When an O vacancy with added NH near the interface of amorphous HfO2 on amorphous In2O3 (at a depth of 2.4 Å in amorphous In2O3 from interface 1) is calculated with HISS (remark: one site in one model; the passivant doesn't stay bonded at the defect; includes a wider rearrangement of the stack; its depth differs with its charge; the same calculation in HSE06 missed its lab check), the E_t − E_v (+4/+3), a-In2O3 is 1.82 eV.